Calculated properties

At the PBE+D3(BJ) level, Bi5 S6 Sb1 (P3m1, #156) shows a near-Fermi-level density of states (DOS, window half-width ≈ 0.4 eV) of 0.145 states/eV per atom.
According to GGA-PBE, Co8 Ta3 Ti1 (P4̄m2, #115) (remark: doubtful: the run may have ended in a false, metastable or unconverged electronic or spin state) has a near-Fermi-level density of states (DOS, window half-width ≈ 0.4 eV) of 1.414 states/eV per atom and a maximum local spin moment of 0.000 μB.